r2SCAN+rVV10 run on trigonal Ba3Se2S (P-3m1) (remark: without LO-TO splitting) finished: highest zone-center phonon = 211 cm⁻¹
r2SCAN run on tetragonal ZnAs2 (zinc diarsenide) (I4122) finished: electron Frohlich coupling = 0.256, electron polaron binding = 4.9 meV, electron polaron mass = 0.20 m_e, hole Frohlich coupling = 0.273, hole polaron binding = 5.2 meV, hole polaron mass = 0.25 m_e
r2SCAN+rVV10 run on HfTiS6 (Pm), at 300 K finished: median speed (heat carriers along the best direction) = 2.6 km/s, median lifetime (heat carriers along the best direction) = 15 ps
HSE06 run on olivine-type CaCoGeO4 finished: electronic permittivity = 3.19, refractive index = 1.79, birefringence = 0.109, reflectance below the gap = 0.080, electronic polarisability = 9.10 Å³ per formula unit
r2SCAN + SOC run on monoclinic FeGeSe (P21/c), p-type transport (remark: The undoped crystal's own electrons and holes change the coefficient by 10 μV/K or more up to 10²⁰ per cm³ at 600 K and up to 10²⁰ at 900 K, and the second set's often at heavier doping and lower temperature too. Those values, of which some even have their sign reversed, hang on the gap, and on giving electrons and holes the same relaxation time. r2SCAN usually makes a gap too narrow) finished: highest power factor over relaxation time (300 K) = 22 ×10¹⁰ W/(m K² s), highest power factor over relaxation time (600 K) = 29 ×10¹⁰ W/(m K² s), highest power factor over relaxation time (900 K) = 28 ×10¹⁰ W/(m K² s)
r2SCAN run on CsTaB2O6 (Pmn21) finished: static dielectric constant = 14
r2SCAN+rVV10 run on Ag2ZnGeTe4 (I-4), at 300 K finished: lattice thermal conductivity = 1.2 W/(m K), isotopically pure lattice thermal conductivity = 1.2 W/(m K), lattice thermal conductivity in 100 nm grains = 0.81 W/(m K), lattice thermal diffusivity = 0.92 mm²/s, isochoric heat capacity = 1.34 MJ/(m³ K), heat capacity weighted anharmonic linewidth percent of frequency = 4.0
r2SCAN+U run on βII-lithium manganese orthosilicate, temp. 600 K finished: median free path (heat carriers) = 24 nm, median speed (heat carriers) = 3.3 km/s, median lifetime (heat carriers) = 6.4 ps